Simulation summary

r2SCAN+rVV10 predicts that a (0 1 0)-oriented surface of tellurium dioxide (C2/c) (Te-terminated, with 2 O beneath) has a calculated gap at face of 2.91 eV.